hexagonal AlYCO in P6_3mc, no. 186; DFT (PBEsol); elastic constant C13: 105.5 GPa; elastic constant C33: 272.0 GPa; elastic constant C44: 107.8 GPa; Poisson's ratio (Voigt–Reuss–Hill average): 0.237; polycrystalline P-wave velocity: 8.134 km s⁻¹; polycrystalline transverse sound velocity: 4.776 km s⁻¹
trigonal Zn4Cd4S3Se5 in P3m1, no. 156; DFT (PBEsol); elastic constant C13: 41.36 GPa; elastic constant C33: 113.1 GPa; elastic constant C44: 16.55 GPa; Poisson's ratio (Voigt–Reuss–Hill average): 0.348
trigonal Zn2MgF6 in P-31m, no. 162; DFT (PBEsol); elastic constant C13: 76.46 GPa; elastic constant C33: 116.1 GPa; elastic constant C44: 53.77 GPa; Poisson's ratio (Voigt–Reuss–Hill average): 0.317; polycrystalline P-wave velocity: 5.890 km s⁻¹; polycrystalline transverse sound velocity: 3.048 km s⁻¹
tetragonal Ag2MgGeSe4 in I-4, no. 82; DFT (PBEsol); elastic constant C13: 48.31 GPa; elastic constant C33: 65.16 GPa; elastic constant C44: 19.23 GPa; Poisson's ratio (Voigt–Reuss–Hill average): 0.377; polycrystalline P-wave velocity: 3.775 km s⁻¹; polycrystalline transverse sound velocity: 1.675 km s⁻¹